Simulation summary

Task: estimate the DFT (PBE) result for a freestanding sheet of 4Hb-TaSe2 (2 layers).
Answer: electronic density of states near the Fermi level (within about 0.2 eV) 0.660 states/eV per atom

Task: estimate the DFT (PBEsol) result for the Ti-Fe-Co compound TiFeCo2 [Fm-3m].
Answer: density 7.829 g cm⁻³, average nearest-neighbor distance ⟨dNN⟩ 2.481 angstrom, cell parameter a 5.729 angstrom, avg. distance from Ti to its 8 NNs 2.481 angstrom and avg. distance from Fe to its 8 NNs 2.481 angstrom

Task: estimate the DFT (PBE) result for Y2AlGaO6 (yttrium aluminum gallium oxide) [R-3] (remark: doubtful: the cell and its end members may not have kept one structure).
Answer: mixing energy relative to YAlO3 and YGaO3 in the R-3c structure 3.359 meV per atom

Q: What does PET-OMat-S (machine-learned potential) give for the (101) surface of LaMn2Si2 [I4/mmm] (7.4 Å film)?
A: The surface formation energy is 1.5 J m⁻².

Task: estimate the EAM (force field) result for the W-Mo compound WMo [P2_1/m].
Answer: volume 16 Å^3/atom

Q: What does PET-OMAD-S+D3(BJ) (machine-learned potential) give for a freestanding sheet of beta-InSe [P6_3/mmc] (2 layers)?
A: The cleavage energy is 0.5 J m⁻².

Q: What does DFT (PBE) give for Pb substituting for Al in wurtzite AlN [P63mc] (under -1.5% of biaxial strain in the (0001) plane, 1 in 18)?
A: The total spin magnetic moment of the cell is 0.998 Bohr magnetons and the largest local magnetic moment (spin contribution) is 0.196 Bohr magnetons.

Task: estimate the DFT (PBE) result for the (0 1 0) face of Mg-Cu compound Mg3Cu5 [Amm2] (6.0 Å film) (remark: doubtful: the k-mesh, or the interpolation on it, may be too coarse).
Answer: electronic density of states near the Fermi level (within about 0.2 eV) 0.435 states/eV per atom